DFT results

compound  case  functional  remark  result
magnesium and tungsten co-doped tetragonal-phase ZrO2 (P42/nmc), at 3.12% and 3.12% of cation sites, respectively  stress-free, one quasi-random Zr30MgWO64 cell  DFT (PBEsol)  the same calculation in r2SCAN+rVV10 missed its lab check  direction-averaged clamped-strain static permittivity 52.4; minimum principal value of the static relative permittivity tensor at fixed strain 20.9; intermediate principal value of the clamped static dielectric tensor 66.4; largest principal static relative permittivity ε^S 70.0
ZrO2 in the tetragonal P42/nmc structure with Nb replacing 6.25% of the cations and N replacing 3.12% of the anions  stress-free, one quasi-random Zr30Nb2O62N2 cell  DFT (PBEsol)  the same calculation in r2SCAN+rVV10 missed its lab check  direction-averaged clamped-strain static permittivity 53.3; minimum principal value of the static relative permittivity tensor at fixed strain 20.3; intermediate principal value of the clamped static dielectric tensor 65.1; largest principal static relative permittivity ε^S 74.5
tetragonal P42/nmc phase of ZrO2 with 6.25% Ge on cation sites, the dopants filling neighbouring cation planes one after another, planes normal to the polar phase's b axis  stress-free, Zr30Ge2O64 cell  DFT-LDA  the same calculation in r2SCAN+rVV10 missed its lab check  direction-averaged clamped-strain static permittivity 30.7; minimum principal value of the static relative permittivity tensor at fixed strain 27.9; intermediate principal value of the clamped static dielectric tensor 28.0; largest principal static relative permittivity ε^S 36.3
vacancy-compensated La-doped ZrO2 (monoclinic, P21/c) with 6.25% La on cation sites and 1.56% vacancies on O sites  clamped to the polar phase's (001) plane at +2% biaxial strain, in its own lowest orientation, one quasi-random Zr30La2O63 cell  DFT-LDA  not checked against measurements  direction-averaged clamped-strain static permittivity 20.6; low-frequency clamped dielectric constant normal to the film, long and twofold axes in-plane 24.0; average high-frequency dielectric constant ε∞ 5.23; minimum principal value of the static relative permittivity tensor at fixed strain 17.4; intermediate principal value of the clamped static dielectric tensor 20.4; largest principal static relative permittivity ε^S 24.1